First-principles data

When a C atom (in C12H33HfN4; bonded to 2 H, N and C; one of 4 alike) of reacted Hf(NEtMe)4 (turned into C12H33HfN4 (with H from the slab, on O)) on β-Si$_{3}$N$_{4}$ (0001) facet functionalized with OH at 6.0/nm² and NH at 6.0/nm² (θ = 0.67 nm⁻²) is calculated with PBEsol ΔSCF on r2SCAN+rVV10 geometries (remark: its lab check passed, but had no case like this; the surface is metastable, as it has a lower form; other products may be lower), the C 1s core-level binding energy (CLBE, from the surface's pre-adsorption vacuum level, aligned to one measured peak) is 291.00 eV.
We ran PBEsol ΔSCF on r2SCAN+rVV10 geometries on a C atom (in C2H8NSi; bonded to 3 H and C) of the adsorbed product of the step O-SiH2(NEt2)* → O-SiH2(NHEt)* + CH2=CH2 (earlier: SiH2(NEt2)2 binds at O-H and loses NEt2 as HNEt2) on amorphous SiO$_{2}$ surface at a coverage of 4.1 OH per nm² (θ = 0.69 nm⁻²) (remark: its lab check passed, but had no case like this; one small patch, and a learned potential made the glass; the surface is metastable, as it has a lower form; the product may have lower forms) and found that its C 1s core-level binding energy (CLBE, from the surface's pre-adsorption vacuum level, aligned to one measured peak) is 290.11 eV.
We ran HSE06 ΔSCF on r2SCAN+rVV10 geometries on a C atom (in C10H24N3W; bonded to 3 H and C; 2.3 Å above the adsorbate-free surface's top heavy atom; one of 3 alike) of the adsorbed product of the step O-H* + W(NtBu)2(NMe2)2 → O-W(NtBu)2(NMe2)* + HNMe2 on hydroxylated (-111) face of monoclinic-phase HfO$_{2}$ bearing 2.3 terminal and 2.3 bridging OH groups per square nanometer (θ = 0.76 nm⁻²) (remark: its lab check passed, but had no case like this; the product may have lower forms) and found that its C 1s core-level binding energy (CLBE, from the surface's pre-adsorption vacuum level, aligned to one measured peak) is 289.34 eV.
We ran HSE06 ΔSCF on r2SCAN+rVV10 geometries on a C atom (in C4H13AlNO; bonded to 2 H, N and C) of the adsorbed product of the step O-AlH2(NEtMe2)* + H2O → O-AlH(OH)(NEtMe2)* + H2 (earlier: AlH3(NEtMe2) binds at O-H and loses H as H2) on hydroxylated α-Al$_{2}$O$_{3}$(0001) surface with 15.3 bridging OH groups per nm² (θ = 0.73 nm⁻²) (remark: its lab check passed, but had no case like this; the product may have lower forms) and found that its C 1s core-level binding energy (CLBE, from the surface's pre-adsorption vacuum level, aligned to one measured peak) is 290.08 eV.
We ran r2SCAN ΔSCF on r2SCAN+rVV10 geometries on a C atom (bonded to 2 H and 2 C; one of 2 alike) of intact adsorbed BuSH on hydroxylated monoclinic ZrO2(-111), with 4.5 bridging OH per nm² (coverage 0.75 per nm²) (remark: its lab check passed, but had no case like this; at best metastable, as a reacted form is lower; a bond of the surface opens) and found that its C 1s core-level binding energy (CLBE, from the surface's pre-adsorption vacuum level, aligned to one measured peak) is 289.64 eV.
We ran RPBE ΔSCF on r2SCAN+rVV10 geometries on a C atom (in a molecule with no bond to the surface; bonded to 2 H, N and C; one of 2 alike) of intact adsorbed trimethyl(pyrrolidino)silane on Ru(0001) with 1 ML of H in fcc sites (θ = 0.99 nm⁻²) (remark: its lab check passed, but had no case like this; the hole is probably overscreened in this small cell) and found that its C 1s BE (vs. E$_{F}$, one-point calibration to experiment) is 285.03 eV.